## NaCoF$_4$ (Pbcn)
PBE+U results
V/N: 13 Å3/atom